Calculated properties

## ScNiCu in I4mm, #107
PBEsol results
min. optical phonon freq. at Γ (imag. as negative): 160.8 cm-1

## MnCo4Ga3 in R-3m, neutral Mn vacancy, 32-atom cell, from the pure elements
PBEsol results
defect formation enthalpy ΔH$_f$: 1.9 eV

## Mg$_5$Zn$_4$Al$_4$ in P$\bar{1}$, #2, neutral missing Mg atom (VMg) (4-fold site), 26-atom cell, from the pure elements
LDA results
remark: doubtful: it includes the strain energy of another functional's geometry
defect formation enthalpy ΔH$_f$: 1.2 eV

## B$_5$PAs$_3$Sb(11$\bar{2}$0) surface in R3m, #160, 5.1 Å film
r2SCAN+D3(BJ)-ATM results
remark: doubtful: it includes the strain energy of another functional's geometry
γ$_{surf}$: 1.6 J/m2